Simulation summary

Compound & System & Functional & Remark & Longest silicon-hydrogen bond length in the adsorbate [Å] & d(Si–Si) in the adsorbate [Å] \\
\hline
Si3H8 adsorbed on Si-terminated tetragonal MoSi2(112) precovered with 4.0 N(CH3)2 per nm² & 1.24 nm² cell & rev-vdW-DF2 & - & 1.50 & 2.35 \\
Si3H8 adsorbed on Si-terminated C54-TiSi2(111) precovered with 4.4 CH3CH(CH3)O per nm² & 1.36 nm² cell & rev-vdW-DF2 & the surface itself rearranges; the layer rearranges into a lower form than its reference; an adsorbed state may be short-lived; it may split as it lands; the search may have missed a lower arrangement of the layer & 1.50 & 2.35 \\